DFT results

monoclinic InGaZnO4 [P2/m, #10], magnesium–vacancy defect pair (Mg_Zn–V_O), cation-ordered structure, O site coordinated by 3 In + 1 Zn, average distance 2.12 Å, total magnetic moment 1 μB for q = +1 and 0 μB for q = 0, metastable configuration for q = 0 by HSE (remark: one charge is never the lowest (negative U); the pair isn't bound at some charges; such values missed their lab check) => ΔE_rel at q = +1, initial geometry q = 0 0.96 eV, Huang–Rhys S of the final charge state +1 after a vertical transition at the geometry of charge state 0 40, ħω_eff, charge state q = +1, along the +1/0 configuration coordinate 19 meV, ΔE_rel at q = 0, initial geometry q = +1 0.78 eV, Huang–Rhys S of the final charge state 0 after a vertical transition at the geometry of charge state +1 29, ħω_eff, charge state q = 0, along the +1/0 configuration coordinate 20 meV
non-crystalline HfO2 layer over a non-crystalline In2O3 underlayer, In atom (bonded to 4 O at 2.00 to 2.09 Å; 3.4 Å into the amorphous In2O3 from the interface) in a stack by HSE06 ΔSCF (remark: atoms' shifts narrowly missed their lab check; one small model of the interface) => In 3d binding energy shift relative to the average inside the amorphous In2O3 0.20 eV
gas-phase dissociation Pt(CO)2(SMe2) → Pt(CO)2 + Me2S by B2GP-PLYP-D3(BJ)//ωB97X-D3(BJ) (remark: not checked against measurements) => bond dissociation energy (BDE) at 0 K 0.85 eV
tetragonal HfCo2Si2 [I4/mmm, #139] by TASK (remark: not checked against measurements) => Sharvin conductance per unit area through the (001) plane 0.748 ×10¹⁵ S/m², Sharvin conductance per unit area through the (100) plane 0.500 ×10¹⁵ S/m², Sharvin conductance per unit area through the (110) plane 0.478 ×10¹⁵ S/m², Sharvin conductance per unit area through the (101) plane 0.531 ×10¹⁵ S/m², Sharvin conductance per unit area through the (111) plane 0.506 ×10¹⁵ S/m², ballistic conductance per area, mean over all planes 0.587 ×10¹⁵ S/m²
Zr at the coincidence interface of Cu(111) with two sheets of graphene, solute density one per 0.66 nm², 12:13 coincidence cell, 16.1° rotation, graphene strained by -1.5% and -1.5% by r2SCAN+rVV10 (remark: the same calculation in r2SCAN missed its lab check; an idealized interface, with no sites tried inside the graphene) => Rice-Wang ΔW_sep per solute, solute retained on the cleaved Cu surface (< 0 embrittling) 0.72 eV, ΔW_sep (solute on the Cu fracture surface) 0.18 J/m²
SiMe3(OH) adsorbed on amorphous SiO2 with 4.1 OH per nm², coverage 0.69 × 10¹⁴ cm⁻², molecular state by r2SCAN+rVV10 (remark: one small patch, and a learned potential made the glass; the surface is metastable, as it has a lower form) => Q_Bader(adsorbate), net 0.04 e, ΔE_vac on adsorption -0.11 eV
bare p(2×2)-reconstructed Si(100) surface (buckled dimers), etch step SOCl2(g) → Cl (on 1 Si) + SOCl (on 1 Si) (SOCl2 breaking its S-Cl bond), 1.18 nm² slab model by HSE06-D3(BJ)//r2SCAN+rVV10 (remark: not checked against measurements; its electronic state is in doubt) => product energy relative to the separated reactants -3.07 eV
aqueous [Hf(NH3)(OH)4(H2O)], distorted octahedral, singlet by ωB97M-V/SMD//B3LYP-D4 with no outer waters => IAO partial charge of Hf 1.67 e, intrinsic atomic orbital charge on the ammonia ligand 0.20 e, ⟨q_IAO⟩ of the OH ligands -0.51 e, IAO fragment charge of coordinated H2O 0.17 e, IAO charge on the most positive H 0.435 e
polar orthorhombic (Pca21) ZrO2 with Sr on 3.12% of the cation sites and compensating vacancies on 1.56% of the O sites, (001) film at +3% biaxial strain, one quasi-random Zr31SrO63 cell by r2SCAN+rVV10 => effective coordination number of strontium 6.4, average first-shell bond length of Sr 2.477 Å, effective coordination number of zirconium 6.3, average first-shell bond length of Zr 2.151 Å, effective coordination number of oxygen 3.2, average first-shell bond length of O 2.154 Å
N_O in amorphous In-Ga-Zn-O (In:Ga:Zn = 1:2:1), O site with Ga–O = 1.85 Å, Zn–O = 1.94 Å and In–O = 2.27 Å before defect formation by HISS (remark: a learned potential made the glass; not checked against measurements, and a related check on crystals missed; one site in one model) => energy of reaction of ½N2 with the oxygen vacancy of charge 0 to give a filled site of charge -1 (Fermi level at the bottom of the conduction band, negative if energetically favourable) -0.07 eV, energy of reaction of ½N2 with the oxygen vacancy of charge +2 to give a filled site of charge -1 (Fermi level at the bottom of the conduction band, negative if energetically favourable) -1.85 eV
near-interface H interstitial in HfO2/Si(001), 6.9 Å into the amorphous HfO2 from interface 2, the lower (001) face of Si against HfO2, bonded to 1 O at charge +1, bonded to 2 Hf at charge -1 by HSE (remark: one site in one model; one charge is only metastable; this method missed its lab check; includes rebonding) => mass-weighted displacement ΔQ between charge states +1 and -1 15.4 amu^½ Å
tetragonal (P42/nmc) ZrO2 with Si on 3.12% of the cation sites and uncompensated vacancies on 1.56% of the O sites, stress-free, one quasi-random Zr31SiO63 cell by HSE (remark: not checked against measurements) => calculated band-gap energy (counting any defect levels) 2.20 eV
non-crystalline Ga-Zn oxide of metal composition Ga:Zn = 1:1, O atom (bonded to 1 Ga and 3 Zn; 3.68 Å from the defect) at an O vacancy holding one H (charge -1; as H on metal; the missing O was bonded to 1 Ga and 3 Zn; nearest metals Ga at 1.5 Å, Zn at 1.7 Å, Zn at 1.8 Å, Zn at 2.0 Å and Ga at 3.3 Å) by r²SCAN (remark: not checked against measurements; a learned potential made the glass; metals trap two of the electrons, and in HSE06 such forms are almost never as stable as charge +1; without the cell's charged background, about 0.2 eV higher per unit of positive charge; with the core hole its sign may differ) => O 1s binding energy shift without final-state effects, relative to the O average in the defect-free film 0.30 eV, initial-state O 1s core-level shift (CLS) from the same atom's binding energy in the pristine structure -0.01 eV
non-crystalline Ga-Zn oxide of metal composition Ga:Zn = 1:2, O atom (of those within 4 Å) whose 1s level changes most at an O vacancy (charge 0) by HSE06 on r2SCAN geometries (remark: such values missed their lab check; a learned potential made the glass; some sites include a lasting rearrangement of the glass) => absolute value of C_Q(¹⁷O), averaged over 7 sites 4.04 MHz, lower end of the range of ¹⁷O C_Q magnitudes across 7 sites 2.72 MHz, maximum magnitude of the ¹⁷O quadrupolar coupling constant C_Q over 7 sites 5.86 MHz, 1σ width of the distribution of oxygen-17 quadrupolar coupling (C_Q) magnitudes over 7 sites 1.10 MHz
Yb in place of Ga at the 180° domain wall on (10-10) in wurtzite GaN, the zigzag inversion boundary IDB*, charge 0, one defect per 99 Å² of wall by LDA on r2SCAN+rVV10 geometries (remark: not checked against measurements) => defect–domain-wall binding energy (positive = attractive) 0.123 eV, magnitude of the defect energy difference between the two domains 0.000 eV
clean AlN(10-10), C atom (in C3H9Si; bonded to 3 H and Si; one of 2 alike) of reacted SiMe3Cl (split into C3H9Si (on Al and N) and Cl (on Al)), adsorbate coverage of 1.08 per nm² by r2SCAN ΔSCF on r2SCAN+rVV10 geometries (remark: not checked against measurements; other products may be lower) => C 1s BE shift referenced to C attached to 3 H and one Si in chlorotrimethylsilane vapor -1.33 eV, initial-state part of the C 1s shift (relative to C bonded to 3 H and Si in gaseous SiMe3Cl) -0.09 eV, final-state (screening) part of the C 1s shift (relative to C bonded to 3 H and Si in gaseous SiMe3Cl) -1.24 eV
clean NiSi(010) slab (Miller indices referred to the Pnma cell with b shortest), surface Si atom (bonded to 4 Ni, and to Cl and Ti of the adsorbate; level with the adsorbate-free surface's top heavy atom; one of 2 alike) beside reacted TiCl4 (split into Cl3Ti (on Ni and Si) and Cl (on Si)), adsorbate coverage of 0.89 per nm² by RPBE ΔSCF on r2SCAN+rVV10 geometries (remark: its lab check passed, but had no case like this; the thin slab distorts; the surface is metastable, as it has a lower form; other products may be lower) => EB(Si 2p3/2) (EF = 0, calibrated to one experimental line) 99.94 eV, ΔBE(Si 2p3/2) vs. the substrate peak 0.26 eV
dissociation of adsorbed Ti(CH3NCH2) into adsorbed Ti and adsorbed CH3NCH2 on the mixed Si/Ti-terminated Ti5Si3(0001) surface by rev-vdW-DF2 => dTS(Ti-N), breaking bond 3.95 Å, magnitude of the imaginary frequency at the transition state in the rigid-slab approximation 107 1/cm, net Bader charge of the adsorbate at the transition state -0.11 e, E_ZPE(TS) − E_ZPE(IS) -0.03 eV
bare Cu(111), reaction HfCl4 → HfCl3* + Cl* at a full inhibitor layer of iodoethane (bound by EtI → C2H5* + I*; 2.7 per nm²), less one molecule per cell,, 1.48 nm² cell, gas at 10 Pa by transition-state theory on optB88-vdW//r2SCAN+rVV10 (remark: not checked against measurements; the product can fall back, so it assumes a further step that takes 1 s; with estimated vibrations) => lg(r_net / s⁻¹) per site, competing pathways excluded, T = 150 °C -2.8, lg(r_net / s⁻¹) per site, competing pathways excluded, T = 250 °C -4.5, lg(r_net / s⁻¹) per site, competing pathways excluded, T = 350 °C -5.7
tetragonal GeSi3 [P-4m2, #115], substitutional bismuth on the germanium site, ordered alloy, elemental reference states for all atomic chemical potentials by r2SCAN with HSE06 band edges (remark: not checked against measurements) => E_form (EF at midgap) 1.38 eV, ground-state defect charge for EF − EV = Eg/2 1 e
In-Ga-Zn oxide (amorphous, 4:1:1 metal atomic ratio), nearest metal to an H on metal at interstitial H (charge -1) by LAK ΔSCF on r2SCAN geometries (remark: not checked against measurements; a learned potential made the glass; without the cell's charged background, about 0.2 eV higher per unit of positive charge; some sites include a lasting rearrangement of the glass; most sites probably have a lower form) => average Zn 2p binding energy shift for 5 sites occupied by Zn, with respect to the Zn average in the defect-free film -0.01 eV, lowest shift in Zn 2p core-electron binding energy (ΔCEBE) among 5 zinc sites, measured from the zinc mean in the defect-free film -0.15 eV, Zn 2p core-level binding energy shift relative to the Zn average in the defect-free film (maximum over 5 sites where the atom is Zn) 0.09 eV
isolated Cu adatom on Ru(0001) with 25% Ta in the top layer by r2SCAN+rVV10 (remark: the added element's arrangement is assumed) => adatom–Ru bond length (shortest) at the most stable site 2.50 Å, vertical adatom height in the most favourable adsorption site, referenced to the clean surface's outermost atom 1.85 Å, Bader charge q in the most favorable site 0.04 e, abs(ms) of the adatom from Hirshfeld partitioning, lowest-energy adsorption site 0.00 Bohr magnetons
intermediate of the gas-phase oxidative addition Ir(acac)(CO) + CH4 → IrH(acac)(CH3)(CO), singlet, with both the old and the new bonds; acac: acetylacetonate by PW6B95-D3(BJ)//ωB97X-D3(BJ) (remark: not checked against measurements) => enthalpy relative to the separated reactants at 298 K -77.0 kJ mol⁻¹
outward migration of boron at Ta(110), θ_B = 1.6 nm⁻², IS: lowest subsurface minimum at depth ≤ 2.15 Å, FS: lowest on-surface minimum by BEEF-vdW + harmonic transition-state theory on rescaled rev-vdW-DF2 geometries and vibrations (remark: not checked against measurements) => decadic logarithm of the 200 °C rate coefficient in s⁻¹ 2.0, decadic logarithm of the 300 °C rate coefficient in s⁻¹ 3.9, decadic logarithm of the 400 °C rate coefficient in s⁻¹ 5.3
reaction RhCp(CO)* → Rh(Cp)* + CO* on Al/Rh-terminated RhAl(110) by harmonic transition-state theory on RPBE//rev-vdW-DF2 => log₁₀ of the forward rate constant kf (s⁻¹) at 200 °C 7.7, log₁₀ of the forward rate constant kf (s⁻¹) at 300 °C 8.6, log₁₀ of the forward rate constant kf (s⁻¹) at 400 °C 9.3, log₁₀(k_−1/s⁻¹), reverse step, per site with θ = 1 for each reacting adsorbate, T = 300 °C 5.9
the gas-phase reaction SbH3 + HF → SbH2F + H2 by ωB97M-V//PBE0-D3(BJ) (remark: not checked against measurements; the barrier from the reactants' complex may be much higher) => ΔH‡ (298 K), one step, relative to separated reactants 143.7 kJ mol⁻¹, ΔG‡ (298 K, 1 bar), one step, relative to separated reactants 178 kJ mol⁻¹, ΔG‡ (500 K, 1 bar), one step, relative to separated reactants 202 kJ mol⁻¹, ΔG‡ (700 K, 1 bar), one step, relative to separated reactants 226 kJ mol⁻¹
bare W(110), reaction [C2H3O2]* + MoO2Cl2 → Cl* + [C2H3O2]MoO2Cl* at a full inhibitor layer of acetic acid (bound by AcOH → C2H3O2* + ½ H2; 7.4 per nm²), 1.48 nm² cell by r2SCAN+rVV10 (remark: not checked against measurements) => energy change of reaction from isolated reactants to adsorbed products 0.49 eV
TiB2 [P6/mmm], H trapped at a vacancy of Ti, H next to 1 B by r²SCAN (remark: not checked against measurements) => binding energy of interstitial hydrogen to the vacancy excluding ZPE (positive for attraction) 1.17 eV, Eb of interstitial H to the vacancy (with ZPE, Eb > 0 for attraction) 1.22 eV
fcc Al(111) with a thin melt-quenched TiN overlayer, 43 atoms/nm² layer, averaged over 2 samples, 111 Å² surface cell by r2SCAN + Boltzmann transport (remark: this method missed its lab check; a learned potential made the layer; so thin a layer can crystallize, which makes the result depend on the cell) => non-specularity 1 − p of electron scattering (0 if specular) 0.942, resistivity increase due to surface scattering times film thickness, per surface, for thick films 8.92 μΩ cm nm
monolayer α-In2Se3 (tetrahedral side down) sliding over monolayer α-In2Se3 (tetrahedral side up) from the AcBbA BcCaB to the AcBbA CaAbC configuration, P⊥ = 0.5 GPa, sites bottom → top, anions uppercase by r2SCAN+rVV10 (remark: not checked against measurements; a layer's own planes slip at some shifts, so it may keep its form only by symmetry; a change to the β form may be easier than sliding) => E_barrier for interlayer sliding 25.90 meV per unit cell, interlayer slip barrier per unit interface area 1.844 meV/Å²
tetragonal P42/nmc HfO2, epitaxially strained to the (001) plane of the polar phase at 0% biaxial strain, in its own lowest-energy orientation by LDA (remark: not checked against measurements) => mean electronic dielectric constant 5.19
bond-breaking step that turns adsorbed CHCCH into adsorbed CHCC plus hydrogen adatom on Co/Si-terminated CoSi2(110) by rev-vdW-DF2 => dTS(C-H), breaking bond 1.62 Å, magnitude of the imaginary frequency at the transition state in the rigid-slab approximation 837 1/cm, net Bader charge of the adsorbate at the transition state -1.53 e, E_ZPE(TS) − E_ZPE(IS) -0.15 eV